[r²SCAN] beta-Si3N4, germanium–vacancy defect pair (Ge_Si–Vac_N), -1 charge state, on the nitrogen site with 3 silicon neighbors between 1.73 and 1.74 Å (remark: the vacancy's electrons may be shared out unevenly): Bader charge of N (mean over 2 atoms 3.0 Å from the defect's centre) = -2.32 e, Bader charge of Si (one atom 3.0 Å from the defect's centre) = 3.10 e, Bader charge of N (one atom 3.1 Å from the defect's centre) = -2.31 e, Bader charge of Si (one atom 3.2 Å from the defect's centre) = 3.11 e, Bader charge of N (one atom 3.5 Å from the defect's centre) = -2.32 e, Bader charge of Si (one atom 3.8 Å from the defect's centre) = 3.12 e